Simulation summary

rubidium mercury oxide Rb2HgO2 (#139) by GLLB-SC => theoretical direct band gap 4.680 eV
cubic GaP, +2.4% biaxial strain in the (001) plane by GW (G0W0 from PBE) => theoretical direct band gap 2.365 eV; vs measured: unstrained GaP (zincblende, F-43m): smallest direct gap 2.8 eV (0 K)